First-principles data

PBEsol run on MgV2Rh3 [P4/mmm] finished: compression modulus = 181 GPa
PBEsol run on FrLiS [Cmcm] finished: compression modulus = 14 GPa
PBEsol run on Mo2Ti [Cmmm] finished: compression modulus = 214 GPa
N12 run on Ag2Hf [P6/mmm] finished: compression modulus = 120 GPa